First-principles data

Task: estimate the DFT-PBEsol result for orthorhombic Ba3Cu (Cmmm).
Answer: formation energy per atom 0.1 eV per atom

Task: estimate the DFT-r2SCAN result for orthorhombic Hg3Ag (Pmm2).
Answer: formation energy per atom 0.1 eV per atom

Task: estimate the DFT-PBEsol result for Ge5S3Se2 (Immm).
Answer: formation energy per atom -0.3 eV per atom

Task: estimate the PET-OMat-S (machine-learned potential) result for Cu2CdSnTe4 (I-42m).
Answer: formation energy per atom -0.2 eV per atom

Task: estimate the DFT (LDA) result for orthorhombic CrPt5 (Cmmm) (remark: doubtful: it includes the strain energy of another functional's geometry).
Answer: formation energy per atom -0.1 eV per atom

Q: What does SOGGA give for tetragonal BaZnGa2Ge (I-4m2)?
A: The formation energy per atom is -0.4 eV per atom.

Q: What does SCAN+rVV10 give for NaLiZnS2 (I-4m2)?
A: The formation energy per atom is -1.2 eV per atom.

Q: What does DFT-r2SCAN give for Y2Co5P2 (P4/mmm)?
A: The formation energy per atom is -0.5 eV per atom.

Task: estimate the DFT-PBEsol result for monoclinic ordered Cd0.8Hg0.2Te0.4Se0.6 (Cm) (remark: doubtful: it relaxed to a cell whose proportions differ from the given one's by over 8%).
Answer: formation energy per atom -0.4 eV per atom

Q: What does DFT-r2SCAN give for hexagonal MnAl2Sn (P6_3/mmc)?
A: The formation energy per atom is 0.2 eV per atom.

Q: What does r²SCAN+D3(BJ) give for rhombohedral MgHg5Te6 (R32) (remark: doubtful: it includes the strain energy of another functional's geometry)?
A: The formation energy per atom is -0.2 eV per atom.

Q: What does DFT-PBEsol give for tetragonal Zr3Cr2C2N3 (I4mm)?
A: The formation energy per atom is -0.9 eV per atom.